DFT results

We ran HISS on Co₄NiCu₅ [#156] and found that its computed Eg is 0.00 eV. We ran DFT (PBEsol) on PtNiSi [P4/nmm] and found that its elastic constant C33 is 404.0 GPa, its elastic constant C44 is 69.08 GPa, its polycrystalline Poisson's ratio ν (Hill average) is 0.357, its longitudinal sound velocity vl (polycrystalline) is 5.189 km/s, its transverse sound velocity vt of the polycrystalline aggregate is 2.448 km/s and its elastic Debye temperature θD is 353.1 K.